First-principles data

aqueous [Rh(NH3)6]³⁺, octahedral, singlet by ωB97M-V/SMD//B3LYP-D4 with no outer waters → partial charge on Rh from IAO population analysis 1.17 e, mean IAO partial charge per coordinated ammonia molecule 0.30 e, highest IAO charge on any H atom 0.349 e
trinickel silicide in Pm-3m, cubic, migration of the cobalt interstitial by optB86b-vdW on r2SCAN geometries (remark: not checked against measurements) → in-plane migration barrier, (010) plane 0.28 eV, barrier to long-range 3D migration 1.45 eV, highest saddle-point energy along the Co diffusion path relative to bulk Co 3.92 eV
amorphous GeS2 network, one NH3 molecule by transition-state theory on PBE0-D3(BJ) on r2SCAN+rVV10 geometries (remark: not checked against measurements; a learned potential made the glass; uncertain by an order of magnitude or more; a real film may be far more permeable; in some cells one of the path's saddles is unconfirmed, so the barrier may be too low, or a lower path may be missing, or the barrier is only a lower bound for its path, or the top is approximate, as no saddle converged) → lg P at 200 °C (permeability P in mol/(m·s·Pa), dilute permeant, median over 5 cells) -15.5, lg P at 400 °C (permeability P in mol/(m·s·Pa), dilute permeant, median over 5 cells) -15.4
m-zirconium(IV) oxide, scandium–niobium complex (Sc_Zr–Nb_Zr), charge +1, spin 1/2, about C1 symmetry, nucleus: Zr with 7 O at 2.06 to 2.26 Å, 2.26 Å from the atom with the most spin by r2SCAN on HSE06 geometries (remark: a lower, rearranged state exists; the isotropic part lacks core polarization; in a test radical the isotropic part was over 25% off the all-electron value) → Zr-91 spin-dipolar hyperfine constant A_dip (A∥ = A_iso + 2A_dip) 0.37 MHz
clean ZnO(10-10) (wurtzite), reaction TiCl3* → TiCl2* + Cl* (further dissociation; following TiCl4 → TiCl3* + Cl*; the grafted Ti is bonded to two O of the surface), 1.34 nm² cell by HSE06-D3(BJ)//r2SCAN+rVV10 (remark: not checked against measurements) → activation energy Ea 0.38 eV, ΔE‡_rev 1.12 eV
amorphous multicomponent oxide with In, Ga and Zn cations in a mole ratio of 1:4:1, Ga atom (bonded to 4 O; to 5 O without the defect; 2.18 Å from the defect) at an O vacancy with one H 2.5 Å away (charge +1; as H on metal; the missing O was bonded to 3 Ga; the metals nearest to the vacant site are Ga at 1.8 Å, Ga at 2.2 Å, Ga at 2.3 Å, Zn at 2.8 Å and Ga at 3.1 Å) by r2SCAN meta-GGA (remark: such values missed their lab check; a learned potential made the glass) → ⁷¹Ga quadrupole coupling constant (C_Q) 17.9 MHz, ηQ 0.48
amorphous ZnSnO3, reaction Zn-O + HF → Zn-F + H-O of one molecule with one Zn-O bond, at one 2.09 Å bond picked as typical, with the attacked Zn bonded to 5 O, and the leaving O to 2 Sn and 1 Zn at angles of 97° and 122° to the bond by r2SCAN+rVV10 (remark: a learned potential made the glass; other bonds change too; the molecule falls apart with no barrier; the attacked bond doesn't fully break; includes a lasting rearrangement of the glass) → reaction-energy zero-point correction ΔZPE (free gas and pristine glass as reference) 0.12 eV
N_Si–H complex near the Si(001)/Si3N4 interface, 4.3 Å into the Si from interface 1 by HISS (remark: one site in one model; a metastable level in HSE06; the same calculation in HSE06 missed its lab check) → +2/+1 trap level above the silicon valence band edge 0.54 eV
beta-trisilicon tetranitride in P63/m, hexagonal, magnesium–hafnium complex (Mg_Si–Hf_Si), net spin 0 μB at charge 0 and 1 μB at charge -1 by HSE06 hybrid DFT (remark: one vibration describes it poorly; from an extrapolated curve; such values missed their lab check) → S (q = 0, from the q = -1 geometry) 18
α-cristobalite SiO2(101) surface with 4.9 single silanol groups per nm², band of the O-H stretch of OH bonded to Hf (the highest in wavenumber of 3 such; one mode per cell) at the reacting site before the step Hf-O-H* + ZnEt2 → Hf-O-ZnEt* + C2H6 (earlier: HfCl4 binds at O-H and loses Cl as HCl, then H2O replaces the grafted group's Cl with OH, releasing HCl (three times)), 1.6 nm² cell by DFT (PBEsol) (remark: not checked against measurements; rough, from few k-points) → IR intensity per cell summed over both in-plane directions 78 km/mol
sapphire (aluminum(III) oxide), vacancy–carbon complex (v_Al–C_Al), charge +1, spin 3/2, about C1 symmetry, nucleus: O with 4 Al at 1.86 to 2.04 Å, 9.98 Å from the atom with the most spin by DD-PBE0 on HSE06 geometries (remark: a state with opposed spins is lower; the ground state is unsure) → ¹⁷O Fermi contact term -10.2 MHz, uniaxial hyperfine constant b of the oxygen-17 nucleus (A∥ = a + 2b) -7.32 MHz, eQV_zz/h at the ¹⁷O nucleus 3.14 MHz, Voronoi spin population of the atom 0.123 electrons
C substitution for Si at the Si-terminated CoSi2(111) ∥ N-terminated wurtzite AlN(000-1) CSL interface, one solute atom per 1.10 nm², matched at 9:13 surface cells, rotated by 13.9°, AlN strained by 0.7% and 0.7% by r2SCAN meta-GGA (remark: not checked against measurements; an idealized interface, with no sites tried inside the AlN; may depend strongly on the coverage; the conductor would break within itself first) → free-surface segregation energy (substitutional, bulk CoSi2 reference, solute on the CoSi2 fracture face, negative = binding) -1.00 eV
a free-standing (111) film of 5 cation layers cut from polar orthorhombic (Pca21) HfO2, polar axis c, with 2 × (O replaced by 2 F) on each face per 45 Å² cell by r2SCAN+rVV10 (remark: not checked against measurements) → mean d(M–F_3c) at the P⁺ surface 2.30 Å, average q_Bader of F bound to 3 cations (P+ face) -0.77 e
adsorbate-free Cu(100) surface, ordered monolayer of the carboxylic acid C7HF5O2 (R-COOH → RCOO* + ½ H2, R = pentafluorophenyl), 3.94 molecules per nm², 2 per cell by r2SCAN+rVV10 on rev-vdW-DF2 geometries (remark: this kind of calculation missed its lab check; such changes were mostly too negative) → coating-induced work function change 0.51 eV
Y/Ir(111) (single adatom) by r2SCAN+rVV10 → distance to the closest Ir atom at the transition state for the easiest surface hop 2.59 Å, height h at the TS of the most favorable hop, above the top atom of the clean surface 2.18 Å, Bader charge at the saddle point for the most favorable hop 1.60 e, abs(μ_spin) on the adatom (Hirshfeld, easiest-hop saddle) 0.00 Bohr magnetons
uncovered GaP (110) crystal face, etch step *PH2 + *PH → *P + PH3(g) (PH3 forming from PH2 and a neighbouring PH; once the site has reacted with 3 HCl), 1.25 nm² cell by r2SCAN+rVV10 (remark: the product's form varies between like surfaces) → outward dipole difference per cell, μ_final − μ_initial, between the surfaces after and before the step, with any gaseous product desorbed -0.27 e Å
perovskite CaTiO3 with 1 La for Ca and 1 Li for Ca in 8 formula units, lowest arrangement found, stress-free, space group Pm, pseudocubic axes a ≤ b ≤ c by r2SCAN+rVV10 (remark: not checked against measurements) → a 3.808 Å, length of lattice vector b 3.809 Å, c lattice parameter 3.838 Å, V_cell/Z 55.66 Å^3
gaseous SeS, name: selenium monosulfide by binary-encounter-Bethe (BEB) theory on G0W0 levels//ωB97X-D3(BJ) (remark: not checked against measurements) → Maxwell-averaged electron ionisation rate coefficient ⟨σv⟩ at Te = 2 eV 3.8e-16 m³/s, Maxwell-averaged electron ionisation rate coefficient ⟨σv⟩ at Te = 3 eV 2.7e-15 m³/s, Maxwell-averaged electron ionisation rate coefficient ⟨σv⟩ at Te = 5 eV 1.6e-14 m³/s, Maxwell-averaged electron ionisation rate coefficient ⟨σv⟩ at Te = 10 eV 7e-14 m³/s
single tungsten adatom on Mo(110) whose surface layer is a quarter Sb by r2SCAN+rVV10 (remark: not checked against measurements; a lower site may have been missed; the adatom is metastable, as it's lower once it enters or rearranges the surface; it may sink or react before it hops; the adatom is partly embedded, or the surface buckles under it; the added element's arrangement is assumed) → energy barrier for the exchange mechanism with a surface atom 0.291 eV
hexagonal La2O3 in P-3m1, Si on La's site next to a vacancy of La, charge -2, C1 but nearly Cs symmetry, local vibrational mode: the 2nd highest of 5, mainly a stretch of O-Si by HSE06 at r2SCAN's lattice (remark: its lab check passed, but had no case like this) → harmonic frequency ω 838 1/cm
4H-carborundum, magnesium–boron complex (Mg_Si–B_C), on the hexagonal site of C and the hexagonal site of Si, net spin 0 μB at charge +3 and 1 μB at charge +2, in a metastable form at charge +2 by r2SCAN meta-GGA (remark: it has rearranged away from the named sites; the same atoms are lower as another defect; one charge is never the lowest (negative U); one charge would lose its carrier to a band; this method missed its lab check) → (+3/+2) charge transition level above the VBM -0.26 eV, (+3/+2) charge transition level below the CBM 2.87 eV
gallium zinc oxide (amorphous, 5 Ga per 1 Zn), Ga atom (bonded to 4 O; 3.09 Å from the defect) at an O vacancy (charge +2; the missing O was bonded to 3 Ga; nearest metals Ga at 2.2 Å, Ga at 2.4 Å, Ga at 2.5 Å, Ga at 2.5 Å and Ga at 2.8 Å) by LAK on r2SCAN geometries (remark: such values missed their lab check; a learned potential made the glass; includes a lasting rearrangement of the glass) → ⁷¹Ga quadrupole coupling constant (C_Q) 13.9 MHz
interstitial H in amorphous In-W oxide (In:W = 14:1), 156-atom sample no. 4 by r2SCAN + transition-state theory (remark: a learned potential made the glass; the activation energy is too high, to judge by measurements on In-Ga-Zn oxides) → Arrhenius activation energy of the defect diffusivity (q = +1, 100–400 °C) 1.06 eV, log10 of the frequency factor D0 for diffusion in cm²/s, charge +1, 100–400 °C -2.6
surface step Al(CH3)3* + CuI* → Al(CH3)3I* + Cu* on the Al/Cu-terminated (101) surface of θ-CuAl2 by RPBE//rev-vdW-DF2 (remark: the surface itself rearranges; no saddle was found on the path; further bonds break past the saddle) → maximum energy along the proposed reaction path, relative to the separately adsorbed reactants 0.36 eV
rutile tin(IV) oxide, zinc–tantalum complex (Zn_Sn–Ta_Sn), charge 0, spin 1/2, about Cs symmetry, nucleus: Ta with 6 O at 1.86 to 2.09 Å, part of the defect, 4.92 Å from the atom with the most spin by DD-PBE0 on HSE06 geometries → Voronoi spin population of the atom 0.000 electrons
indium gallium oxide (amorphous, 1 In per 5 Ga), O atom (bonded to 2 In and 1 Ga at 1.80 to 2.14 Å), defect-free, quenched sample 5 by LAK on r2SCAN geometries (remark: such values missed their lab check; a learned potential made the glass) → C_Q(¹⁷O) 4.78 MHz
*Ru(CO)4 decomposition to *Ru(CO)3 + *CO over the Al-terminated (100) facet of RuAl already covered by 13.0 H adatoms per nm², 1.07 nm² cell by harmonic transition-state theory on RPBE//rev-vdW-DF2 (remark: the layer rearranges into a higher form than its reference, and a lower one may exist; it may split as it lands; the saddle has no imaginary mode on a rigid slab; may be too fast, as any rise to the separated fragments isn't counted) → log₁₀ of the forward rate constant kf (s⁻¹) at 200 °C 12.0, log₁₀ of the forward rate constant kf (s⁻¹) at 300 °C 12.1, log₁₀ of the forward rate constant kf (s⁻¹) at 400 °C 12.2
Cl-adsorbed In0.5Ga0.5As(110) (θ = 4.1 Cl/nm², initially adsorbate-free surface), reaction 1/2 Cl2(g) → Cl(surface), 1.46 nm² cell by HSE06//r2SCAN+rVV10 (remark: r2SCAN+rVV10 missed its lab check on metals; a rebuilt layer, which a real surface needn't reach; the alloy is an ordered stand-in) → avg. reaction energy, zero to current coverage -1.68 eV, mean ΔE_rxn from 2.7 nm⁻² up to this coverage -1.42 eV
Ga/V co-doped tetragonal ZrO2 (P42/nmc) with 9.38% Ga and 9.38% V on the cation sites, stress-free, one quasi-random Zr26Ga3V3O64 cell by HSE06 on r2SCAN+rVV10 geometries (remark: the same calculation in r2SCAN+rVV10 missed its lab check; the polar phase is strongly distorted; the tetragonal cell is distorted, and is tetragonal only on average) → energy relative to the polar o-phase (Pca2_1) -47.3 meV per formula unit
atomic Sn incorporated interstitially in silicon-rich a-SiN:H ([H] = 13 at.%), charge 0, mean over cells' lowest sites by r2SCAN meta-GGA (remark: not checked against measurements; the glass is a bond-switching model) → solution energy referenced to bulk Sn 1.52 eV, insertion energy relative to an isolated Sn atom -1.61 eV
regular Si-Si bond with added H and F near the interface of SiO2 on Si(001) (model 3), 1.6 Å into the Si from interface 1 by HSE06 hybrid DFT (remark: one site in one model; the passivant doesn't stay bonded at the defect; the defect moves or rebonds away from this site; not checked against measurements) → Eb (>0 bound, free-atom H and F reference), q = +2 conserved 6.84 eV
Ge on Si's site near the interface of SiO2 on Si0.75Ge0.25(001) strained to Si, 1.2 Å into the amorphous SiO2 from interface 1, at a site bonded to 4 O, Fermi level at the VBM of Si0.75Ge0.25, against Ge and Si by HSE06 hybrid DFT (remark: one site in one model; not checked against measurements) → formation energy of the 0 charge state 3.69 eV